## Ag2GeTe3 [Cmc21]
r2SCANh results
formation energy from the elements: -0.1 eV/atom

## LaRu3B2 [P6/mmm, hexagonal]
revTPSS results
formation energy from the elements: -0.4 eV/atom

## Ba4Pt11In [R3m, rhombohedral]
r²SCAN results
formation energy from the elements: -0.8 eV/atom

## Pb2HfSe4 [Pbam]
r2SCAN+rVV10 results
formation energy from the elements: -1.0 eV/atom

## Hf2ZrN4 [R-3m, rhombohedral]
HSE results
formation energy from the elements: -1.6 eV/atom

## SrAg2TiS4 [I-42m]
r²SCAN results
formation energy from the elements: -1.2 eV/atom

## Li3Ti4Pd2Pt2In3Sn [Cm, monoclinic]
r2SCAN+rVV10 results
formation energy from the elements: -0.7 eV/atom

## Mg4NiGe [P4/nbm]
r²SCAN results
formation energy from the elements: -0.2 eV/atom

## AlBS3 [Cc, monoclinic]
r2SCAN+rVV10 results
formation energy from the elements: -0.8 eV/atom

## SbSiTe3 [R-3, rhombohedral]
HSE06+D3 results
formation energy from the elements: -0.1 eV/atom

## Na2Li2NbO4 [I4/mmm, tetragonal]
r²SCAN results
formation energy from the elements: -2.1 eV/atom

## MoRe3B4 [P3m1, trigonal]
r²SCAN results
formation energy from the elements: -0.3 eV/atom